When InSn (space group P4/mmm) is calculated with DFT (r2SCAN) (remark: doubtful: the cell and its end members may not have kept one structure), the enthalpy of mixing ΔH_mix with respect to pure I4/mmm indium and I4/mmm tin is 3.593 meV per atom.